Simulation summary

* Cu₂Ga₂Se₃S (I4/mmm): SevenNet-0 (machine-learned potential) (remark: doubtful: the cell and its end members may not have kept one structure) mixing enthalpy with respect to P4/mmm CuGaSe₂ and P4/mmm CuGaS₂ -0.829 meV/atom